{"compound": "(1 1 0)-oriented ordered Mg0.75Hg0.25S surface", "space_group": "Pmn21", "system": "HgS termination above MgS", "method": "r²SCAN", "surface energy σ [J/m²]": 0.51}
{"compound": "AgNb(PO4)2", "space_group": "C2/m", "system": "N on O's site, site 8j at 0.08 0.26 0.67", "method": "r2SCAN with HSE06 band edges", "remark": "further charges may be stable", "no. of unpaired electrons for defect charge 0": 1, "no. of unpaired electrons for defect charge -1": 0.00}
{"compound": "(0 1 0)-oriented AlLaBa2Se5 surface", "space_group": "Cmc21", "system": "LaSe termination above Se", "method": "r2SCAN+rVV10", "surface energy σ [J/m²]": 0.59}
{"compound": "aragonite calcium carbonate", "space_group": "Pnma", "system": "Ca self-interstitial", "method": "r2SCAN with HSE06 band edges", "remark": "further charges may be stable", "(2+/0) thermodynamic transition level above the valence band edge [eV]": 3.83, "(2+/0) thermodynamic transition level below the conduction band edge [eV]": 2.38}
{"compound": "HfSc4N5", "space_group": "Immm", "system": "neutral N vacancy, Wyckoff position 4j (0.5, 0, 0.3), N-rich limit", "method": "r²SCAN", "E_form [eV]": 4.41}
{"compound": "MnCoGa2", "space_group": "P4/mmm", "system": "(100) surface, ending in half a plane of Ga over MnCo", "method": "r²SCAN", "change in distance of the outermost Ga atoms from the slab midplane on relaxation [Å]": -0.05}
{"compound": "CdSe0.371S0.629", "space_group": "F-43m", "system": "random alloy", "method": "HSE", "theoretical energy gap including spin-orbit interaction [eV]": 1.81, "theoretical band gap bowing parameter [eV]": 0.19}
{"compound": "(1 0 0)-oriented Na2UO5B surface", "space_group": "Cmcm", "system": "NaO termination above UO3B, from the bulk band edges", "method": "HSE", "electron affinity χ [eV]": 1.58}
{"compound": "monoclinic YAM", "system": "Y-site Zr, Wyckoff site 4e at 0.02, 0.1, 0.31, growth conditions giving the lowest defect formation energy", "method": "r2SCAN with HSE06 band edges", "remark": "further charges may be stable", "energy of formation for net charge +1 with the electron chemical potential at the VBM [eV]": -4.01, "energy of formation for net charge -1 with the electron chemical potential at the VBM [eV]": 6.87}
{"compound": "Mg8B5N10I", "space_group": "Imma", "system": "I on N's site, site 16j at 0.14 0.12 0.1", "method": "HSE", "remark": "further charges may be stable", "(2+/0) thermodynamic transition level above the valence band edge [eV]": 1.11, "(2+/0) thermodynamic transition level below the conduction band edge [eV]": 2.82}
{"compound": "ZnLa2BaS5", "space_group": "I4/mcm", "system": "La antisite on the Zn site", "method": "HSE", "(1+/0) thermodynamic transition level above the valence band edge [eV]": 2.32, "(1+/0) thermodynamic transition level below the conduction band edge [eV]": 0.02}
{"compound": "HfO2", "space_group": "Pca21", "system": "Si on Hf's site next to interstitial O", "method": "PBE0", "complex binding energy (Si_Hf[1+] + O_i[0] -> (Si_Hf-O_i)[1+], energy cost of separating the pair) [eV]": 1.19, "complex binding energy (Si_Hf[0] + O_i[0] -> (Si_Hf-O_i)[0], energy cost of separating the pair) [eV]": 0.96, "complex binding energy (Si_Hf[0] + O_i[2-] -> (Si_Hf-O_i)[2-], energy cost of separating the pair) [eV]": 1.05}
{"compound": "alpha-vanadium pentoxide", "system": "O-site F, reduced coordinates (0.25, 0.1, 0.49), position 4e", "method": "r2SCAN+rVV10 with HSE06 band edges", "ZPL for capture of a valence-band hole (initial charge state 0) [eV]": 2.41, "relaxation energy for hole capture in charge state 0 [eV]": 0.31, "⟨ħω⟩ (h⁺ capture, initial q = 0) [meV]": 89, "Huang–Rhys factor (lower bound) for hole capture in the 0 charge state": 3.4, "classical barrier for nonradiative hole capture in charge state 0 [eV]": 3.60, "luminescence band maximum for radiative capture of a hole by the defect with charge 0 [eV]": 2.10}
{"compound": "ordered Hf0.5Zr0.5O2", "space_group": "Pc", "system": "complex of Hf-site Ta and Hf-site La, ordered alloy", "method": "PBE0", "remark": "the host may rearrange around La_Hf–Ta_Hf(+2); the host may rearrange around La_Hf(+1)", "complex binding energy (La_Hf[1+] + Ta_Hf[1+] -> (La_Hf-Ta_Hf)[2+], energy cost of separating the pair) [eV]": -0.04}
{"compound": "(0 0 1)-oriented TiZr2N surface", "space_group": "Immm", "system": "Zr termination above TiN", "method": "r²SCAN", "change in distance of the outermost Zr atoms from the slab midplane on relaxation [Å]": -0.08}
{"compound": "Ni2Sr3O6", "space_group": "R-3c", "system": "neutral Sr vacancy, Sr-rich", "method": "r2SCAN+U", "E_form [eV]": 8.31}
{"compound": "diamond cubic silicon", "space_group": "Fd-3m", "system": "complex of interstitial Ni and a substitutional P impurity", "method": "HSE", "remark": "shallow levels aren't counted", "highest charge state in which the defect is stable [e]": 1, "lowest stable charge state q_min [e]": 0}
{"compound": "InScY2S6", "space_group": "R3", "system": "In antisite on the Sc site, at the allowed chemical potentials that minimize its formation energy", "method": "r2SCAN with HSE06 band edges", "remark": "further charges may be stable", "energy of formation for net charge 0 with the electron chemical potential at the VBM [eV]": 0.04}
{"compound": "bixbyite In2O3", "space_group": "Ia-3", "system": "Hf on In's site next to a vacancy of In", "method": "r²SCAN", "remark": "the host may rearrange around Hf_In–v_In(+1)", "metastable (1+/0) thermodynamic transition level above the valence band edge [eV]": 1.06}
{"compound": "(0 0 1)-oriented stannite GaZn2CuSe4 surface", "space_group": "I-42m", "system": "a half layer of Zn termination above 2 Se", "method": "r²SCAN", "average surface stress (f_xx + f_yy)/2 (positive in tension) [N/m]": -0.1}
{"compound": "Zn0.938Ni0.062O", "space_group": "P63mc", "system": "random alloy", "method": "r²SCAN", "heat of formation [eV/atom]": -1.58}
{"compound": "zinc-blende SiGe", "space_group": "F-43m", "system": "B on Si's site next to a vacancy of Si, an ordered alloy", "method": "HSE", "remark": "B_Si–v_Si can rearrange into a lower defect; another spin is within 0.1 eV", "total magnetization for charge state q = -2 [Bohr magnetons]": 1}
{"compound": "half-Heusler BiPdSc", "system": "neutral Pd vacancy, Pd-rich", "method": "r²SCAN", "ΔE_f without atomic relaxation [eV]": 1.74, "total moment difference (final − initial) [Bohr magnetons]": 0.0}
{"compound": "Al5Mo", "space_group": "P6322", "system": "neutral Mo vacancy, Mo-rich", "method": "r²SCAN", "E_form [eV]": 3.36}
{"compound": "(01-12)-oriented Sc4Ba3O9 surface", "space_group": "R-3", "system": "O termination above Ba, from the bulk band edges", "method": "r²SCAN", "E_vac − E_VBM [eV]": 4.48}
{"compound": "Ta2O3(TeO3)2", "space_group": "P21/c", "system": "V on Ta's site, site 4e at 0.37 0.0 0.6", "method": "HSE", "(3+/2+) thermodynamic transition level above the valence band edge [eV]": 0.89, "(3+/2+) thermodynamic transition level below the conduction band edge [eV]": 3.78, "(2+/0) thermodynamic transition level above the valence band edge [eV]": 0.95, "(2+/0) thermodynamic transition level below the conduction band edge [eV]": 3.73, "(0/1-) thermodynamic transition level above the valence band edge [eV]": 2.28, "(0/1-) thermodynamic transition level below the conduction band edge [eV]": 2.40}
{"compound": "distorted antiperovskite Ca3AsN", "system": "N-site O", "method": "DD-RSH-CAM", "remark": "further charges may be stable", "(1+/0) thermodynamic transition level above the valence band edge [eV]": 1.92, "(1+/0) thermodynamic transition level below the conduction band edge [eV]": 0.00}
{"compound": "VMg2N3", "space_group": "Cmc21", "system": "vanadium self-interstitial", "method": "DD-RSH-CAM", "remark": "further charges may be stable", "(4+/3+) thermodynamic transition level above the valence band edge [eV]": 0.91, "(4+/3+) thermodynamic transition level below the conduction band edge [eV]": 2.84, "(3+/2+) thermodynamic transition level above the valence band edge [eV]": 1.33, "(3+/2+) thermodynamic transition level below the conduction band edge [eV]": 2.42, "(2+/1+) thermodynamic transition level above the valence band edge [eV]": 2.63, "(2+/1+) thermodynamic transition level below the conduction band edge [eV]": 1.11}
{"compound": "(1 0 0)-oriented manganese tetraboride surface", "space_group": "Pnnm", "system": "a half layer of Mn termination above B", "method": "r²SCAN", "change in distance of the outermost Mn atoms from the slab midplane on relaxation [Å]": 0.02}
{"compound": "(6 0 -1)-oriented β-silver metavanadate surface", "space_group": "Cm", "system": "O termination above O, 2 O, AgV2 (out of AgV3), Ag (out of Ag2V) and O and, on the other side, O termination above 3 O, AgV (out of Ag2V), V (out of AgV3), Ag and 2 O", "method": "r²SCAN", "average surface energy [J/m²]": 0.45, "mean tensile surface stress averaged over in-plane directions [N/m]": 0.5}
{"compound": "barium tetragermanate", "space_group": "P321", "system": "self-localized electron", "method": "r²SCAN", "energy gain of the trapped state over the delocalized state [eV]": 0.08, "level depth from the CBM (E_CBM − E) [eV]": 2.33, "distortion energy E_dist [eV]": 2.25}
{"compound": "(1 0 0)-oriented pyrite-type magnesium ditelluride surface", "system": "Te termination above Mg, from the bulk band edges", "method": "r2SCAN+rVV10", "E_vac − E_VBM [eV]": 5.32}